Computed values

pristine titanium (0001) substrate, surface Ti atom (bonded to 9 Ti, and to O of the adsorbate; level with the adsorbate-free surface's top heavy atom) beside reacted iPrOH (split into C3H7O (on Ti) and H (on Ti)), θ = 0.84 nm⁻² / r2SCAN on r2SCAN+rVV10 geometries (remark: other products may be lower) / atoms-in-molecules (AIM) charge on Ti in the ground state 0.12 e / q_Bader(Ti) with the core hole (hole charge included) -0.54 e
interstitial Ti in organosilicate glass (SiCOH) with CH2 making up a quarter of the inter-silicon bridges, q = +3, ensemble mean over amorphous models, lowest-energy site in each / DFT (r2SCAN) (remark: the glass is a bond-switching model) / Bader partial charge of titanium 2.05 e / total spin moment of the cell 1 μB
bare (100) face of TiN, surface Ti atom (bonded to 5 N, and to C of the adsorbate; 0.1 Å below the adsorbate-free surface's top heavy atom) beside the adsorbed product of the step CCTBA → CO* + C11H10Co2O5* (CCTBA dissociates at its Co-C bond), θ = 0.86 nm⁻² / r2SCAN on r2SCAN+rVV10 geometries (remark: the product may have lower forms) / atoms-in-molecules (AIM) charge on Ti in the ground state 1.81 e / q_Bader(Ti) with the core hole (hole charge included) 1.45 e
rutile (TiO2), Pt_Ti, charge 0, atom: Ti with 6 O at 1.93 to 1.98 Å, 3.6 Å from the defect / DFT (r2SCAN) / QTAIM atomic charge of Ti in the ground state 2.33 e / Ti Bader charge variation ΔQ with respect to the perfect lattice -0.01 e